| formula | symmetry | case | method | remark | result |
|---|---|---|---|---|---|
| intermetallic V11Cr | Cmmm, orthorhombic | (010) facet, 6.3 Å film | GGA-PBEsol | - | surface energy 2.75 J/m2 |
| intermetallic Hf2Ti4In3 | C2/m, monoclinic | - | r²SCAN | - | DOS within ~0.2 eV of EF 0.751 states/eV per atom |
| CsCaMnCl6 | C2 | (100) surface, 10.4 Å film | GGA-PBEsol | - | VBM depth below vacuum 6.29 eV |
| La2BiS (lanthanum bismuth sulfide) | R-3m, rhombohedral | point defect Ba_La, 1 in 14 | HSE | - | ΔE_sub 0.48 eV |
| intermetallic RuIrCuAl | P4mm, tetragonal | - | HSE03 | - | DOS within ~0.4 eV of EF 0.607 states/eV per atom |
| FeRh2Se4 | P-1 | Au substituting for Fe, 1 in 4 | r²SCAN | doubtful: the moment doesn't fit the electron count, so bands are partly filled on this k-mesh | theoretical E_LUMO − E_HOMO 0.000 eV |
| ZnSiO3 | Pnc2, orthorhombic | (010) facet, 3.6 Å film | GGA-PBEsol | - | VBM depth below vacuum 6.22 eV |
| intermetallic ZrRuCoGa | F-43m, cubic | point defect Mn_Co, 25% Mn | r²SCAN | - | a-axis lattice constant 6.197 angstrom; average bond length at the dopant site (8 nearest neighbors) 2.720 angstrom; ΔV/V (per-atom volumes) 2.682 % |
| InGa4Al2As7 (indium gallium aluminum arsenide) | R3m, rhombohedral | neutral point defect Al_As (site 5 of 7), 42-atom cell, from the pure elements | r²SCAN+D3(BJ) | doubtful: it includes the strain energy of another functional's geometry | defect formation energy 2.81 eV |
| intermetallic RuPt | P-6m2, hexagonal | (11-20) facet, 8.2 Å film | GGA-PBEsol | - | surface energy 2.71 J/m2 |
| Zr2Hf4CN5 | C2/m, monoclinic | point defect O_N (site 2 of 3), 1 in 15 | HSE | - | DOS within ~0.4 eV of EF 0.236 states/eV per atom |
| ordered Mg0.5Zn1.5LaIn2 | C222, orthorhombic | point defect Ge_In (site 2 of 3), 1 in 12 | HSE | - | DOS within ~0.4 eV of EF 0.274 states/eV per atom |